Calculated properties

substitutional Ge impurity at a lattice site 4.4 Å beneath the (111) surface of Ir | RPBE on rescaled rev-vdW-DF2 geometries (remark: the same calculation in rev-vdW-DF2 missed its lab check on pure metals) | substitutional energy of Ge at the Ir site (μ_Ge and μ_Ir from the pure solids) 0.59 eV